First-principles data

Calculations on W replacing Ca (W<sub>Ca</sub>) in CaF<sub>2</sub> in Fm-3m, No. 225 with DD-RSH-CAM (remark: spin-orbit coupling matters here, and is left out; less sure for a partly filled d or f shell; the host's gap may be too wide) yield a transition level above valence band (+3/+2) of 5.79 eV, a transition level below conduction band (+3/+2) of 7.55 eV, a transition level above valence band (+2/+1) of 8.36 eV, a transition level below conduction band (+2/+1) of 4.99 eV, a transition level above valence band (+1/0) of 10.90 eV and a transition level below conduction band (+1/0) of 2.44 eV.
Calculations on Ir on Si's site in β-Si3N4 in P63/m (net spin 0 μB at charge -3 and 1 μB at charge -4) with hybrid DFT (HSE06) (remark: an unsure charge correction) yield a transition level above valence band (-3/-4) of 4.48 eV and a transition level below conduction band (-3/-4) of 1.28 eV.
Calculations on free-standing BiOCl monolayer with O at the Cl site with r²SCAN+rVV10+SOC (remark: such values missed their lab check) yield a transition level above valence band (0/-1) of 0.62 eV, a transition level below conduction band (0/-1) of 2.23 eV and a transition level relative to the vacuum level (0/-1) of -7.12 eV.
With hybrid DFT (HSE06), we obtain for O interstitial in amorphous In-Zn-O (In:Zn = 5:1) (at a site where it rests at charge 0 as a peroxide ion, with O bonded to Zn at 2.05 Å, In at 2.30 Å, In at 2.37 Å, and O bonded to In at 2.12 Å, In at 2.23 Å, In at 2.39 Å) (remark: a learned potential made the glass; not checked against measurements, and a related check on crystals missed; one site in one model) a transition level above valence band (0/-2) of 1.38 eV.
With dielectric-dependent range-separated hybrid r²SCAN, we obtain for free-standing GaTe monolayer with Br at the Te site (remark: such values missed their lab check) a transition level above valence band (+1/0) of 1.79 eV, a transition level below conduction band (+1/0) of 1.04 eV, a transition level relative to the vacuum level (+1/0) of -4.30 eV, a transition level above valence band (0/-1) of 2.13 eV, a transition level below conduction band (0/-1) of 0.71 eV and a transition level relative to the vacuum level (0/-1) of -3.96 eV.
As measured, Ga2O3 (β, C2/m) has a defect level above the valence band of 1.05 eV (for Mg, acceptor, peak specific to Mg doping, approximate, PICTS). Calculations on Mg replacing Ga (Mg<sub>Ga</sub>) in monoclinic Ga<sub>2</sub>O<sub>3</sub> (gallium site having 6 oxygen neighbours, mean distance 2.00 Å, excess of spin-up over spin-down worth 1 μB at charge 0 and 0 μB at charge -1) with hybrid DFT (HSE06) (remark: this level is far from its measurements) yield a transition level above valence band (0/-1) of 0.79 eV and a transition level below conduction band (0/-1) of 3.41 eV.
Calculations on the C interstitial (C<sub>i</sub>) in ordered Hf<sub>0.5</sub>Zr<sub>0.5</sub>O<sub>2</sub> in P2<sub>1</sub>, No. 4 (atomically ordered alloy) with G₀W₀@r²SCAN + r²SCAN relaxation energies (remark: a lower state may be missing; an unsure finite-size correction; the host's gap may be too narrow; not converged with the cell's size; not checked against measurements) yield a transition level above valence band (+4/+2) of 2.55 eV.
Calculations on an adatom of Ni on free-standing monolayer 2H-WS2 with r²SCAN+rVV10+SOC (remark: such values missed their lab check) yield a transition level above valence band (+1/0) of -0.25 eV, a transition level below conduction band (+1/0) of 1.96 eV and a transition level relative to the vacuum level (+1/0) of -5.97 eV.
Calculations on Mg replacing Zr (Mg<sub>Zr</sub>) in polar orthorhombic ZrO<sub>2</sub> with hybrid DFT (HSE06) (remark: the host's gap may be too narrow) yield a transition level above valence band (0/-2) of 1.41 eV and a transition level below conduction band (0/-2) of 4.12 eV.
With dielectric-dependent range-separated hybrid r²SCAN, we obtain for free-standing SnO monolayer with S at the O site (remark: the defect holds the carrier little better than the perfect sheet does; an unsure charge correction; such values missed their lab check) a transition level above valence band (-1/-2) of 4.66 eV, a transition level below conduction band (-1/-2) of 0.96 eV and a transition level relative to the vacuum level (-1/-2) of -2.40 eV.
Calculations on Hf replacing Mo (Hf<sub>Mo</sub>) in 2H-MoSe<sub>2</sub> with hybrid DFT (HSE06) (remark: spin-orbit coupling matters here, and is left out; less sure for a partly filled d or f shell; a lower state may be missing) yield a transition level above valence band (0/-1) of 0.26 eV and a transition level below conduction band (0/-1) of 1.16 eV.
Experiment gives SiC (4H, P63mc) a defect level below the conduction band of 410 meV (for S, donor, cubic site (assignment uncertain), Hall effect) and a defect level below the conduction band of 275 meV (for S, donor, shallower level, assigned to hexagonal site, Hall effect). With hybrid DFT (HSE06), we obtain for S replacing Si (S<sub>Si</sub>) in 4H-SiC in P6<sub>3</sub>mc, No. 186 (Si_k site, net magnetic moment 1 μB when the charge is +1 and 0 μB when it is 0) (remark: the same atoms are lower as another defect) a transition level above valence band (+1/0) of 2.20 eV and a transition level below conduction band (+1/0) of 0.94 eV.
With r²SCAN+rVV10 with HSE06 band edges, we obtain for Mo on Cd's site in wurtzite CdSe in P63mc (remark: spin-orbit coupling matters here, and is left out; less sure for a partly filled d or f shell) a transition level above valence band (+2/+1) of 0.97 eV, a transition level below conduction band (+2/+1) of 0.61 eV, a transition level above valence band (+1/0) of 1.55 eV and a transition level below conduction band (+1/0) of 0.03 eV.
With r²SCAN+rVV10 with HSE06 band edges, we obtain for As replacing Ge (As<sub>Ge</sub>) in cristobalite-like GeSe<sub>2</sub> in I-42d, No. 122 (remark: a charge may not be stable; this method missed its lab check) a transition level above valence band (+1/0) of 1.03 eV, a transition level below conduction band (+1/0) of 1.34 eV, a transition level above valence band (0/-1) of 1.14 eV and a transition level below conduction band (0/-1) of 1.24 eV.
Calculations on W-site Co in free-standing 2H-WSe<sub>2</sub> single layer with hybrid DFT (HSE06) (remark: such values missed their lab check) yield a transition level above valence band (+1/0) of 0.28 eV, a transition level below conduction band (+1/0) of 1.79 eV, a transition level relative to the vacuum level (+1/0) of -5.19 eV, a transition level above valence band (0/-1) of 0.99 eV, a transition level below conduction band (0/-1) of 1.08 eV and a transition level relative to the vacuum level (0/-1) of -4.48 eV.
With DFT (r2SCAN), we obtain for O interstitial in amorphous In-Ga-O (In:Ga = 1:1) (at a site where it rests at charge 0 as a peroxide ion, with O bonded to Ga at 1.92 Å, Ga at 2.08 Å, In at 2.56 Å, and O bonded to Ga at 2.07 Å, In at 2.12 Å) (remark: a learned potential made the glass; not checked against measurements, and a related check on crystals missed; one site in one model) a transition level above valence band (0/-2) of 1.22 eV.
With hybrid DFT (HSE06), we obtain for interstitial Ta in In3AlAs4 in P-43m (an ordered alloy) (remark: a lower state may be missing; spin-orbit coupling matters here, and is left out; less sure for a partly filled d or f shell; a charge may not be stable; this method missed its lab check) a transition level above valence band (+3/+2) of 0.66 eV, a transition level below conduction band (+3/+2) of 0.38 eV, a transition level above valence band (+2/+1) of 0.72 eV and a transition level below conduction band (+2/+1) of 0.32 eV.
With dielectric-dependent range-separated hybrid r²SCAN, we obtain for a vacancy of Se beside a vacancy of Se across the layer in free-standing monolayer GeSe (puckered) (remark: an unsure charge correction; such values missed their lab check) a transition level above valence band (+2/+1) of -0.13 eV, a transition level below conduction band (+2/+1) of 2.78 eV and a transition level relative to the vacuum level (+2/+1) of -5.64 eV.
Calculations on Pt replacing Ga (Pt<sub>Ga</sub>) in CuAu-I ordered In<sub>0.5</sub>Ga<sub>0.5</sub>As in P-4m2, No. 115 (net spin moment: 0 μB for charge +1, 1 μB for charge 0) with HISS (remark: the spin is unsure; this method missed its lab check) yield a transition level above valence band (+1/0) of 0.16 eV and a transition level below conduction band (+1/0) of 0.78 eV.
Calculations on adjacent S vacancies on opposite sides of the layer in free-standing monolayer 1T-PtS<sub>2</sub> with dielectric-dependent range-separated hybrid r²SCAN (remark: an unsure charge correction; such values missed their lab check) yield a transition level above valence band (+2/+1) of -0.03 eV, a transition level below conduction band (+2/+1) of 3.19 eV and a transition level relative to the vacuum level (+2/+1) of -7.30 eV.
Calculations on the Pt interstitial (Pt<sub>i</sub>) in cubic diamond (C) with DD-RSH-CAM (remark: a lower state may be missing; spin-orbit coupling matters here, and is left out; less sure for a partly filled d or f shell; not converged with the cell's size; this method missed its lab check) yield a transition level above valence band (+2/+1) of 0.72 eV, a transition level below conduction band (+2/+1) of 4.83 eV, a transition level above valence band (+1/0) of 2.07 eV, a transition level below conduction band (+1/0) of 3.49 eV, a transition level above valence band (0/-1) of 3.10 eV and a transition level below conduction band (0/-1) of 2.46 eV.
With r²SCAN with HSE06 band edges, we obtain for In replacing Al (In<sub>Al</sub>) in α-Al<sub>2</sub>O<sub>3</sub> (remark: the host's gap may be too narrow) a transition level above valence band (0/-2) of 7.52 eV and a transition level below conduction band (0/-2) of 0.59 eV.
Calculations on Mo replacing Al (Mo<sub>Al</sub>) in ordered Ga<sub>0.25</sub>Al<sub>0.75</sub>P in P-43m, No. 215 (atomically ordered alloy) with DD-RSH-CAM (remark: less sure for a partly filled d or f shell) yield a transition level above valence band (+1/0) of 1.37 eV, a transition level below conduction band (+1/0) of 1.08 eV, a transition level above valence band (0/-1) of 2.03 eV and a transition level below conduction band (0/-1) of 0.42 eV.
Calculations on Cl on S's site in free-standing monolayer SnS (puckered) with r²SCAN+rVV10 (remark: depends on the cell's size; a carrier spreads over the cell; one charge is never the lowest in HSE06 (negative U); such values missed their lab check) yield a transition level above valence band (+1/0) of 1.53 eV, a transition level below conduction band (+1/0) of 0.34 eV, a transition level relative to the vacuum level (+1/0) of -3.42 eV, a transition level above valence band (0/-1) of 1.62 eV, a transition level below conduction band (0/-1) of 0.25 eV and a transition level relative to the vacuum level (0/-1) of -3.34 eV.